At the r2SCAN+rVV10 level, amorphous Sn14As5Se72Te9 (remark: a learned potential made the glass) shows a ρ of 4.659 g/cm³, a Young's modulus E of 14.8 GPa, an average coordination number of 2.37, a mean bond length ⟨d⟩ of 2.509 Å and an energy of formation of -0.0766 eV/atom.

At the r2SCAN+rVV10 level, amorphous Si61La39 oxynitride with 20% N (remark: a learned potential made the glass) shows a ρ of 4.365 g/cm³, a Young's modulus E of 84.1 GPa, a ⟨CN_cation⟩ of 5.28, a mean bond length ⟨d⟩ of 2.137 Å and an energy of formation of -2.92 eV/atom.

According to r2SCAN+rVV10, a-Al0.62Sr0.25La0.13ON0.25 (remark: a learned potential made the glass) has a ρ of 4.000 g/cm³, a Young's modulus E of 102 GPa, a ⟨CN_cation⟩ of 5.03, a mean bond length ⟨d⟩ of 2.190 Å and an energy of formation of -2.88 eV/atom.

According to r2SCAN+rVV10, a-Ge50Te25Se25 (at.%) (remark: a learned potential made the glass) has a ρ of 5.190 g/cm³, a Young's modulus E of 29.7 GPa, an average coordination number of 3.00, a mean bond length ⟨d⟩ of 2.603 Å and an energy of formation of -0.0218 eV/atom.

At the r²SCAN level, amorphous Ni62B31P7 alloy (remark: a learned potential made the glass) shows a ρ of 7.506 g/cm³, an average coordination number of 11.2, a mean bond length ⟨d⟩ of 2.319 Å and an energy of formation of -0.209 eV/atom.

According to r2SCAN+rVV10, a-(HfO2)0.4(BaO)0.36(TiO2)0.24 (remark: a learned potential made the glass) has a ρ of 6.447 g/cm³, a Young's modulus E of 81.7 GPa, a ⟨CN_cation⟩ of 6.35, a mean bond length ⟨d⟩ of 2.358 Å and an energy of formation of -3.51 eV/atom.

According to r²SCAN, amorphous Fe64Hf9B27 alloy (remark: a learned potential made the glass) has a ρ of 8.365 g/cm³, an average coordination number of 11.8, a mean bond length ⟨d⟩ of 2.483 Å and an energy of formation of -0.0570 eV/atom.

At the r2SCAN+rVV10 level, a-Ge23Sb38Se39 (remark: a learned potential made the glass) shows a ρ of 5.275 g/cm³, a Young's modulus E of 25.3 GPa, an average coordination number of 2.90, a mean bond length ⟨d⟩ of 2.625 Å and an energy of formation of -0.0549 eV/atom.

At the a learned potential level, a-Ge15Sb22Se63 shows a ρ of 4.619 g/cm³, an atom density of 31.82 atoms/nm³ and an average coordination number of 2.591.

According to r2SCAN+rVV10, a-(Ga2O3)0.208(In2O3)0.181(ZnO)0.347(SnO2)0.264 (remark: a learned potential made the glass) has a ρ of 6.050 g/cm³, a Young's modulus E of 112 GPa, a ⟨CN_cation⟩ of 5.05, a mean bond length ⟨d⟩ of 2.030 Å and an energy of formation of -1.80 eV/atom.

According to r2SCAN+rVV10, amorphous Ge37As29Se34 (remark: a learned potential made the glass) has a ρ of 4.748 g/cm³, a Young's modulus E of 31.4 GPa, an average coordination number of 3.02, a mean bond length ⟨d⟩ of 2.455 Å and an energy of formation of -0.0428 eV/atom.

At the r2SCAN+rVV10 level, amorphous Si56B25Al10Li9 oxide (remark: a learned potential made the glass) shows a ρ of 2.141 g/cm³, a Young's modulus E of 51.3 GPa, a ⟨CN_cation⟩ of 3.73, a mean bond length ⟨d⟩ of 1.618 Å and an energy of formation of -2.86 eV/atom.